DFT results

We ran PET-MAD-S 1.6 (machine-learned potential) on In3AlAsSb3 in Amm2 and found that its formation energy is -0.27 eV per atom.